Simulation summary

compound; symmetry; case; experiment; theory; ΔEf [eV per atom]
lithium zinc silicide (Li15Zn2Si3); R-3m, rhombohedral; -; -; GGA-PBE; -0.20
intermetallic MgZr2Ru4In; P4/mmm, tetragonal; -; -; r²SCAN; -0.38
sodium lutetium tantalum oxide (NaLu2TaO6); R3, rhombohedral; -; -; r2SCAN+rVV10; -3.40
strontium yttrium tantalum oxide (Sr2YTaO6); R-3, rhombohedral; -; -; r²SCAN; -3.47
VFeNi2; Pmmm; -; -; r²SCAN; -0.13
claudetite I (As2O3); -; -; formation enthalpy = -654.8 kJ/mol, or -1.357 eV/atom (claudetite (monoclinic)); r2SCAN+rVV10; -1.30
Li10Ni27Sn3O40; P1; -; -; r2SCAN+U; -1.46
MnSeO3; Pnma; -; MnSeO3 (amorphous): formation enthalpy = -165.9 kcal/mol, or -1.439 eV/atom (298 K, solution calorimetry); r2SCAN+U+rVV10; -1.44
TlC4F; P1, triclinic; -; -; r2SCAN+rVV10; -0.58
intermetallic Ni11Ga9; P4/m, tetragonal; no spin; -; r²SCAN; -0.34
GdFe4Be2Al6; Immm; -; -; r²SCAN; -0.27
CaAuF7; P-1; -; -; GGA-PBE; -1.91
gadolinium beryllium boride (Gd2BeB7); Pmc21, orthorhombic; -; -; GGA-PBE; -0.48
potassium lithium beryllium fluoride (KLiBeF4); P63, hexagonal; -; -; r2SCAN0; -3.41
calcium chromium fluoride (CaCrF4); P4/mcc, tetragonal; -; -; r2SCAN+U; -3.36
magnesium vanadium oxide (MgV2O6); C2/m, monoclinic; -; -; r²SCAN; -2.62
lead manganese technetium oxide (Pb2MnTcO6); Fm-3m, cubic; -; -; r2SCAN+rVV10; -1.63
SrGe2Br4; P-3m1, trigonal; -; -; r2SCAN+rVV10; -1.21
scandium molybdenum cobalt antimonide (Sc2MoCo3Sb3); P3m1, trigonal; -; -; GGA-PBE; -0.50
cobalt titanium iodide (CoTiI5); Cmme, orthorhombic; -; -; r2SCAN+U+rVV10; -0.63
Co2(CN2)3; R-3c, rhombohedral; -; -; r²SCAN; 0.16
intermetallic GdAu2In7; I4/mmm, tetragonal; -; -; r²SCAN; -0.37
barium strontium tantalum oxide (BaSrTa2O6); P4/mmm, tetragonal; -; -; r²SCAN; -3.13
intermetallic Nb7Sn; Im-3m, cubic; -; -; GGA-PBE; -0.07